Compound & Symmetry & System & Functional & Remark & ⁶⁹Ga quadrupolar coupling constant C_Q [MHz] & net spin within the atom's Voronoi cell [electrons] \\
\hline
wurtzite GaN & P63mc, #186 & germanium substitutional on gallium paired with the gallium vacancy, charge 0, spin 1, about C1 symmetry, nucleus: Ga with 4 N at 1.92 to 1.95 Å, 1.93 Å from the atom with the most spin & r2SCAN on HSE06 geometries & - & -11.4 & -0.004 \\
InGaZnO4 & P2/m, #10 & phosphorus substitutional on oxygen, Ga and Zn ordered in rows, charge +2, spin 1/2, on the O site with 2 Ga and 2 Zn at a mean 2.03 Å, about C1 symmetry, nucleus: Ga with 4 O at 1.85 to 2.18 Å and 1 P at 2.32 Å, 2.32 Å from the atom with the most spin & PBEsol on HSE06 geometries & this charge is never the stable one & 22.6 & 0.025 \\